- V₂GaC(0001) [P6₃/mmc] on top of Ba₂ZrO₄(001) [I4/mmm]: r²SCAN+rVV10 with HSE06 band edges (remark: this method failed a lab check: a barrier's change between two metals on one substrate) electron barrier 0.161 eV, hole barrier 4.45 eV
- a-La₀.₉Si₀.₁O₁.₅₅/GaN interface: r²SCAN with hybrid band edges (remark: a learned potential made the glass; this method failed a lab check: barrier for electrons) electron barrier 2.07 eV
- Au(001) on Al2O3(0001) (corundum structure): r²SCAN+rVV10 with HSE06 band edges electron barrier 5.81 eV; vs expt.: Au on Al2O3 (amorphous): Schottky barrier for electrons = 4.1 eV (ALD film on (100) Si, not crystallized, internal photoemission)
- ML SnSe in contact with Mo(110): r²SCAN+rVV10 with HSE06 band edges (remark: the sheet didn't stay whole; this method failed a lab check: a barrier's change between two contacts, against spectra) electron barrier 0.498 eV, hole barrier 1.05 eV
- ZnTe(110) contacted by Sn: r²SCAN with HSE06 band edges (remark: this method failed a lab check: a barrier's change between two contacts on one III–V crystal; this method failed a lab check: a barrier's change between two nitrides or other such compounds on Si or Ge) electron barrier 1.13 eV, hole barrier 0.830 eV
- MoC(112̄0) [P6̄m2] on top of AlF₃(011̄2) [R3̄c], coincidence cell 2: r²SCAN+rVV10 with HSE06 band edges (remark: this method failed a lab check: a barrier's change between two metals on one substrate) electron barrier 2.64 eV, hole barrier 8.10 eV
- K(100) [Im3̄m] on top of K₂O(111) [Fm3̄m]: r²SCAN+rVV10 with HSE06 band edges (remark: this method failed a lab check: a barrier's change between two metals on one substrate) electron barrier 0.790 eV, hole barrier 2.43 eV
- Rh(111) on ThO2(110) (fluorite structure): r²SCAN+rVV10 with HSE06 band edges electron barrier 3.57 eV
- Pm-3m LaCd(111) on P-6m2 InSe(0001): r²SCAN+rVV10 with HSE06 band edges (remark: this method failed a lab check: a barrier's change between two metals on one substrate) electron barrier 1.07 eV, hole barrier 0.0270 eV
- Ag₂F(011̄1) [P3̄m1] on top of Ba₂PdF₆(100) [Cmce]: r²SCAN+rVV10 with HSE06 band edges (remark: this method failed a lab check: a barrier's change between two metals on one substrate) electron barrier 1.78 eV, hole barrier 2.25 eV
- AlGaSb₂(110) contacted by Cr: r²SCAN with HSE06 band edges (remark: this method failed a lab check: a barrier's change between two contacts on one III–V crystal; this method failed a lab check: a barrier's change between two nitrides or other such compounds on Si or Ge) electron barrier 0.370 eV, hole barrier 0.478 eV
- LuMg(100) [Pm3̄m] on top of BaO(100) [Fm3̄m]: r²SCAN+rVV10 with HSE06 band edges (remark: this method failed a lab check: a barrier's change between two metals on one substrate) electron barrier 0.0276 eV, hole barrier 3.20 eV
- Pt(100) [Fm3̄m] on top of Sr₂Ta₂O₇(010) [Cmcm], coincidence cell 2: r²SCAN+rVV10 with HSE06 band edges (remark: this method failed a lab check: a barrier's change between two metals on one substrate) electron barrier 1.16 eV, hole barrier 3.20 eV
- FeGe on Ge(110): r²SCAN with HSE06 band edges electron barrier 0.527 eV, hole barrier 0.126 eV
- TaN(101̄0) [P6̄m2] on top of InP(110) [F4̄3m]: r²SCAN+rVV10 with HSE06 band edges (remark: this method failed a lab check: a barrier's change between two metals on one substrate) electron barrier 0.850 eV, hole barrier 0.532 eV
- CuAl(112̄) [C2/m] on top of CaO₂(001) [I4/mmm]: r²SCAN+rVV10 with HSE06 band edges (remark: this method failed a lab check: a barrier's change between two metals on one substrate) electron barrier 2.24 eV, hole barrier 2.87 eV
- Hf₃Ge₂(110) [P4/mbm] on top of NaBr(110) [Fm3̄m]: r²SCAN+rVV10 with HSE06 band edges (remark: this method failed a lab check: a barrier's change between two metals on one substrate) electron barrier 0.658 eV, hole barrier 4.68 eV
- Ru(0001)/In₂O₃(0001) (corundum type) interface: r²SCAN+rVV10 with HSE06 band edges electron barrier -0.0874 eV
- Ir(100) [Fm3̄m] on top of MgGeP₂(001) [I4̄2d]: r²SCAN+rVV10 with HSE06 band edges (remark: this method failed a lab check: a barrier's change between two metals on one substrate) electron barrier 1.03 eV, hole barrier 1.06 eV
- ML α-In₂Se₃ (tetrahedral In down) in contact with Al(100): r²SCAN+rVV10 with HSE06 band edges (remark: this method failed a lab check: a barrier's change between two contacts, against spectra) electron barrier 0.336 eV, hole barrier 1.20 eV
- Ag(110) [Fm3̄m] on top of Lu₂O₃(110) [Ia3̄]: r²SCAN+rVV10 with HSE06 band edges (remark: this method failed a lab check: a barrier's change between two metals on one substrate) electron barrier 2.53 eV, hole barrier 3.19 eV
- W₂C(010) [Pbcn] on top of Si₂N₂O(110) [Cmc2₁]: r²SCAN+rVV10 with HSE06 band edges (remark: this method failed a lab check: a barrier's change between two metals on one substrate) electron barrier 3.69 eV, hole barrier 2.96 eV
- Pb(110) [Fm3̄m] on top of GaPO₄(101̄2) [P3₁21]: r²SCAN+rVV10 with HSE06 band edges (remark: this method failed a lab check: a barrier's change between two metals on one substrate) electron barrier 2.86 eV, hole barrier 3.86 eV
- ML PdSe₂ in contact with TaN(110): r²SCAN+rVV10 with HSE06 band edges (remark: the sheet didn't stay whole; this method failed a lab check: a barrier's change between two contacts, against spectra) electron barrier 1.41 eV, hole barrier 0.834 eV